r²SCAN gives an In atom (bonded to 6 O; 2.68 Å from the defect) at an O vacancy holding two H (charge +2; as one H on metal and a hydroxyl; the missing O was bonded to 2 In and 2 Zn; nearest metals Zn at 1.8 Å, In at 2.4 Å, In at 2.4 Å, Zn at 2.8 Å and Zn at 3.6 Å) in amorphous ternary oxide containing indium and zinc in a mole ratio of 1 to 5 (remark: not checked against measurements; a learned potential made the glass; without the cell's charged background, about 0.2 eV higher per unit of positive charge; with the core hole its sign may differ) a ΔEB(In 1s, initial state) with respect to the pristine-film In average of 0.27 eV and an initial-state chemical shift of the In 1s XPS binding energy from the same atom's defect-free value of 0.51 eV.
r2SCAN on PBEsol geometries gives a random distribution of W on the Hf sublattice of hafnium nitride (space group Fm-3m) (c = 12.0/100 per lattice site, or 24% relative to Hf sites only) a DOS at EF of 0.24 states/(eV atom).
BEEF-vdW on rev-vdW-DF2 geometries predicts that an ordered monolayer of the carboxylic acid C12H24O2 (R-COOH → RCOO* + ½ H2, R = undecyl) on pristine (111) facet of Pt (grafting density 3.75 molecules/nm², 1 per simulation cell) (remark: this kind of calculation missed its lab check; such changes were mostly too negative) has a work function difference (coated minus uncoated) of -1.73 eV.
r2SCAN ΔSCF on r2SCAN+rVV10 geometries gives a C atom (bonded to H, 2 C and Hf; one of 5 alike) of intact adsorbed HfCp(NMe2)3 on F-terminated Si(100)-(2×1) (one F per dimer atom) (coverage 0.85 × 10¹⁴ cm⁻²) (remark: its lab check passed, but had no case like this; partly dissociated, with a bond stretched by over 18%; at best metastable, as a reacted form is lower) a BE(C 1s) relative to E_vac of the surface prior to adsorption (single-line experimental calibration) of 290.57 eV.
GGA-PBEsol predicts that the band of the umbrella of CH3 bonded to three Ru (one mode per cell) at the reacting site after the step NMe2* → NMe* + CH3* (earlier: NMe2 is adsorbed alone) on pristine Ru(0001) slab (A_cell = 1.0 nm²) (remark: such values missed their lab check in r2SCAN+rVV10; the product may have lower forms) has a harm. freq. of 1138 1/cm.
r2SCAN ΔSCF gives Re on Ti's site in tetragonal SrTiO3 (space group I4/mcm) (charge +3, atom: O with 1 Re at 1.87 Å, 1 Ti at 2.13 Å and 4 Sr at 2.75 to 2.93 Å, 1.9 Å from the defect) (remark: such values missed their lab check) an O 1s initial-state CLS vs. the equivalent site in defect-free bulk of 1.23 eV.
HSE gives a missing O atom near the interface of noncrystalline Al2O3 with the β-Ga2O3(-201) surface (5.0 Å from interface 1 in a-Al2O3, coordinated by 3 Al) (remark: one site in one model; one charge is only metastable; a lower structure may be missing; this method missed its lab check; includes rebonding) a vertical level above valence band of β-Ga2O3 (charge +1 to +2) of 2.69 eV, a relaxation energy after the vertical transition from charge +1 to +2 of 2.30 eV and a mass-weighted displacement ΔQ between charge states +2 and +1 of 5.3 amu^½ Å.
DD-PBE0 on HSE06 geometries gives C on O's site next to Ge on Zr's site in monoclinic ZrO2 (space group P21/c) (charge +1, spin 1/2, on the O site with 4 Zr at a mean 2.21 Å, about C1 symmetry, nucleus: O with 3 Zr at 2.01 to 2.16 Å, 3.11 Å from the atom with the most spin) (remark: this charge is never the stable one; the sign means little, as η is near 1) an electric quadrupole interaction constant eQV_zz/h of O-17 of 0.45 MHz.
transition-state theory on r2SCAN+rVV10 gives an isolated W adatom on Mo(110) whose top layer contains Pd at a fraction of 1/4 (remark: not checked against measurements; the added element's arrangement is assumed) a hopping rate per path in the easiest direction at 25 °C of 2.8e-10 s⁻¹, a hopping rate per path in the easiest direction at 100 °C of 6.8e-06 s⁻¹, a hopping rate per path in the easiest direction at 250 °C of 0.67 s⁻¹ and a hopping rate per path in the easiest direction at 400 °C of 390 s⁻¹.
r2SCAN ΔSCF on r2SCAN+rVV10 geometries gives an O atom (bonded to C; O-C 1.17 Å; one of 6 alike) of intact adsorbed Co2(CO)8 on bare Cu(111) (coverage 1.14 per nm²) (remark: not checked against measurements; at best metastable, as a reacted form is lower) a core-level O 1s binding-energy shift (relative to O bonded to C in gaseous Co2(CO)8, a weighted mean over 7 such atoms, after adding the adsorbate-free surface's work function) of -3.23 eV, an initial-state part of the O 1s shift (relative to O bonded to C in gaseous Co2(CO)8, a weighted mean over 7 such atoms, after adding the adsorbate-free surface's work function) of -0.40 eV and a final-state (screening) part of the O 1s shift (relative to O bonded to C in gaseous Co2(CO)8, a weighted mean over 7 such atoms, after adding the adsorbate-free surface's work function) of -2.83 eV.
r²SCAN gives P on Si's site in Si2N2O (space group Cmc21) (net spin 1 μB at charge -2 and 0 μB at charge -3, in a metastable form at charge -2) (remark: it has rearranged away from the named sites; one charge is never the lowest (negative U); such values missed their lab check) a photoluminescence linewidth at 0 K for recombination of a valence-band hole with the defect in charge state -3 of 0.57 eV.
r2SCAN+rVV10 predicts that the band of the symmetric Ni-Mo stretch of Mo bonded to Cl, three Ni and two O (mixed with the motion of the slab's own bonds; one mode per cell) at the reacting site after the step MoO2Cl2 → MoO2Cl* + Cl* on pristine Ni(111) slab (A_cell = 0.8 nm²) (remark: not checked against measurements; the product may have lower forms) has an infrared intensity per cell for polarization perpendicular to the surface of 0.3 km/mol.
PBEsol on HSE06 geometries predicts that the (Ta_Hf + Ga_Hf) complex in ordered Hf0.5Zr0.5O2 (space group Pc) (polar orthorhombic phase, Hf and Zr in alternate (001) planes, charge -1, spin 1/2, about C1 symmetry, nucleus: Zr with 7 O at 2.03 to 2.29 Å, 3.44 Å from the atom with the most spin) (remark: hardly checked against measurements for such a metal; the isotropic part lacks core polarization) has a b(⁹¹Zr) (axial hf coupling, A∥ = a + 2b) of -0.73 MHz.
HSE06 on r2SCAN geometries gives Mg-doped InAlP2 (P-4m2, 1.4×10²¹ cm⁻³, 12.5% of Al sites substituted) (ordered alloy, neutral dopants in a periodic supercell, undoped r2SCAN lattice parameters, without SOC) (remark: not checked against measurements) a number of free holes per dopant atom of 1 and a computed band gap of the pristine host of 2.266 eV.
ωB97X-D3(BJ) predicts that the transition state of the gas-phase abstraction Ru(acac)2(CO)2 + OH → Ru(CH3C(O)CHC(CH2)O)(acac)(CO)2 + H2O (doublet path; acac: acetylacetonate) has a r_C–H (breaking bond) of 1.23 angstrom, a breaking-bond C-H MBO of 0.67, a forming O–H bond length of 1.32 angstrom and a Mayer bond order of the developing oxygen–hydrogen bond of 0.36.
B3LYP-D4/C-PCM predicts that the first intermediate in the aqueous oxidation of the Cd-Te bond of Cd(OH)(H2O)2-TeH (a cluster model of CdTe) by H2O2 (3 further explicit waters, etchant at 1 mol/L, multistep oxidation; at this point: with the bond whole and no new group other than water on the metal after the oxidant has split) has a length of the Cd–Te bond to the leaving group of 2.856 angstrom.
ωB97X-D3(BJ) predicts that the reactant complex of the gas-phase protolysis AlH(CH3)2 + CH3SH → AlH(CH3S)(CH3) + CH4 (singlet) has a relative entropy at 298 K and 1 bar (vs. separated reactants) of -154.7 J/(mol K) and a Hirshfeld charge of the first reactant fragment of -0.30 e.
LAK on r2SCAN geometries gives an O atom (bonded to 1 In, 2 Ga and 1 Zn at 1.98 to 2.12 Å) in amorphous phase of In-Ga-Zn-O with 2:3:1 cation stoichiometry (defect-free quenched configuration #6) (remark: such values missed their lab check; a learned potential made the glass) a ¹⁷O quadrupolar coupling constant C_Q of -1.30 MHz.
HSE06 on r2SCAN geometries gives a Zn atom (bonded to 4 O; 3.85 Å from the defect) at an O vacancy holding one H (charge +1; as H on metal; the missing O was bonded to 2 In and 1 Ga; nearest metals Ga at 1.9 Å, In at 2.3 Å, In at 2.3 Å, Zn at 3.0 Å and In at 3.7 Å) in amorphous phase of In-Ga-Zn-O with 1:2:1 cation stoichiometry (remark: such values missed their lab check; a learned potential made the glass) a ⁶⁷Zn quadrupole coupling constant (C_Q) of 18.7 MHz.
GGA-PBEsol gives Si diffusion within the Σ5 symmetric tilt grain boundary with (210) boundary plane and [001] tilt axis in fcc Ir (remark: the same calculation in r2SCAN missed its lab check) a [001] diffusion activation energy, migration plus any defect formation of 2.32 eV, a [1-20] diffusion activation energy, migration plus any defect formation of 2.79 eV, a minimum activation energy over directions, referenced to bulk diffusion of -1.29 eV and an activation energy of the triple product sδD_gb minus that of bulk diffusion (easiest direction) of -2.57 eV.
r2SCAN+rVV10 gives the reaction P-O + HBr → P-Br + H-O of one molecule with one P-O bond in phosphosilicate glass (PSG) with P:Si = 1:8 (Si32P4O74 model) (initial state with the molecule next to a single representative bond, d(P–O) = 1.55 Å, ∠P–O–Si = 152°, attacked P bonded to 4 O, leaving O to 1 P + 1 Si) (remark: the glass is a bond-switching model) a leaving-group distance d(P–O_lg) at the attacked P of 1.55 angstrom, a P···Br separation of the attacked centre and the guest molecule's Br of 3.47 angstrom, a r(Br_mol···H_transferred) of 1.65 angstrom and a distance of the transferred hydrogen atom from the leaving oxygen atom of 2.86 angstrom.
PBEsol ΔSCF on r2SCAN+rVV10 geometries predicts that a C atom (bonded to 3 H and N; one of 6 alike) of intact adsorbed ZrCp(NMe2)3 on clean amorphous InGaZnO4 surface (coverage 0.86 × 10¹⁴ cm⁻²) (remark: not checked against measurements; one small patch, and a learned potential made the glass; at best metastable, as a reacted form is lower) has a ΔEB(C 1s) vs. gas-phase CpZr[N(CH3)2]3 (C bonded to 3 H and N) of 0.13 eV.
r2SCAN+rVV10 gives an O vacancy near the interface of an amorphous SiO2 layer on a MoS2 monolayer (4.5 Å into the amorphous SiO2 from interface 1, total charge 0, reaction: Si-Si + a free H atom → Si• + H-Si, or a bridge of H) (remark: one path at one site in one model; may include a change elsewhere in the stack; a doubtful saddle; no saddle lies above both ends; not checked against measurements) a backward barrier of 0.79 eV.
r2SCAN-D4/SMD//B3LYP-D4 predicts that HF2⁻ attack, with NH4⁺, on the Si-Si bond of Si(OH)2-Si in water, at an edge site of a ten-atom Si cluster capped with H that models a Si(100) surface (associative mechanism, 3 additional explicit waters, preformed etchant complex at 1 mol/L) (remark: this method missed its lab check; the change with temperature is unreliable) has a log10 k (Eyring, per bond, k in s⁻¹, 80 °C, 1 M preassociated etchant) of 4.0.
ωB97X-D3(BJ) predicts that gaseous SnH2(CH3)2 has a molecular dipole moment of 0.81 D.
r2SCAN+rVV10 with HSE06 band edges gives the Ru_Bi defect in BiSbTe3 (space group P2/m) (ordered phase of the alloy, optimal growth conditions for incorporation, chemical potentials of -0.92 eV (Ru) and -0.44 eV (Bi) relative to their elemental references) (remark: an unsure finite-size correction; not checked against measurements) a formation energy (charge -1, Fermi level at VBM) of 1.77 eV and a defect formation energy with EF halfway between the VBM and CBM of 1.47 eV.
GGA-PBEsol gives wurtzite MgO with 8 Zn for Mg in 16 formula units (one quasi-random cell, stress-free) (remark: not checked against measurements; the wurtzite cell's phonons weren't tested) an energy relative to rock salt of 5.6 meV per formula unit.
r2SCAN ΔSCF on r2SCAN+rVV10 geometries gives a surface In atom (bonded to 5 O, and to Cl of the adsorbate; 1.7 Å below the adsorbate-free surface's top heavy atom; one of 2 alike) beside reacted SiMe3Cl (split into C3H9Si (on O) and Cl (on In)) on hydroxylated cubic bixbyite In2O3(111) (3.4 bridging OH/nm²) (coverage 0.56 × 10¹⁴ cm⁻²) (remark: its lab check passed, but had no case like this; its calibration, in a metal, may not carry over; other products may be lower) a BE(In 3d5/2) relative to E_vac of the surface prior to adsorption (single-line experimental calibration) of 448.67 eV.
r2SCAN+rVV10 predicts that SiHCl3 adsorbed on GaN(0001), with OH on three in four of the top Ga atoms and H2O on the rest (coverage 0.95 per nm², intact) (remark: the slab has an unscreened polarization field; the surface is metastable, as it has a lower form; at best metastable, as a reacted form is lower in r2SCAN+rVV10) has an O-H(surf)···Cl hydrogen bond length (shortest, H···Cl) of 2.56 angstrom, a largest change in silicon-chlorine bond length on adsorption of 0.014 angstrom and a largest change in silicon-hydrogen bond length on adsorption of -0.004 angstrom.
r²SCAN gives rock salt-type ZnO:Li,Ga (25% Li, 25% Ga, relative to all cations) (zero stress, one Zn24Li12Ga12O48 special quasirandom structure (SQS)) (remark: the same calculation in r2SCAN+rVV10 missed its lab check) an energy relative to the wurtzite phase of 43.3 meV per formula unit.
r²SCAN gives heavily vanadium-doped 3C-SiC (F-43m) with 1.56% silicon-site substitution (7.6×10²⁰ cm⁻³) (neutral dopant in a -42m configuration, repeated periodically, cell clamped at the dopant-free r2SCAN lattice, SO coupling ignored) (remark: not checked against measurements; another form is close in energy, and other methods may prefer it) an rms electron–impurity matrix element times supercell volume at momentum transfer 1.44 Å⁻¹, 0.00 eV from the band edge of 4 eV Å³.
PBEsol on rescaled r2SCAN geometries gives the bound P–vacancy pair, with the vacancy on the Mo site, in AlMo3 (space group Pm-3n) (11 Mo and 1 Al neighbouring P, after migration of one Al from its own sublattice to that of Mo) (remark: not checked against measurements) a vacancy trapping energy of interstitial phosphorus neglecting zero-point energy (positive when trapping is favorable) of 6.90 eV and an Eb(P–vacancy) for interstitial P (positive = bound, incl. r²SCAN ZPE) of 6.93 eV.